At the GGA-PBEsol level, the (100) surface plane of ScAu8Ga2 (P-1) (9.9 Å slab) shows a work function φ of 4.86 eV.

According to r²SCAN, the (101) surface plane of AgCu9 (P4/mmm) (7.7 Å slab) has a work function φ of 4.45 eV.

At the GGA-PBEsol level, the (101) surface plane of AuPb3 (I-42m) (8.0 Å slab) shows a work function φ of 3.79 eV.

According to r²SCAN, a (10-10) film of MgZrAl (about 14 Å thick (on the ordered crystal's own axes), with Ga for the outermost Al) has a work function φ of 3.84 eV.